Simulation summary

The coherent (111) twin boundary in Si (elemental silicon) (space group Fd-3m) was studied in r2SCAN, where its excess volume per unit fault area, ΔV/A equals 0.016 Å.

Within r2SCAN, a Ga atom (with a share of the trapped electrons; neighbours O at 1.87, 1.89 and 1.94 Å; nearest metal Ga at 2.42 Å; 3.14 Å from the defect) at interstitial H (charge -1; as a hydroxyl; nearest metals Ga at 2.4 Å, Zn at 2.6 Å, In at 2.6 Å, Ga at 3.0 Å and Ga at 3.1 Å) in low-density amorphous structure of InGaZnO4 at 4.75 grams per cubic centimetre (remark: not checked against measurements; a learned potential made the glass; metals trap two of the electrons, and in HSE06 such forms are almost never as stable as charge +1; includes a lasting rearrangement of the glass; without the cell's charged background, about 0.2 eV higher per unit of positive charge; with the core hole its sign may differ) is found to have an initial-state Ga 1s core-level binding energy shift relative to the Ga average in the defect-free film of -0.05 eV and an initial-state Ga 1s core-level binding energy shift relative to the same atom in the defect-free structure of 0.27 eV.